{"compound": "brenkite (CCa2F2O3)", "method": "r²SCAN", "cv at 298 K [kJ/(kg K)]": 0.813}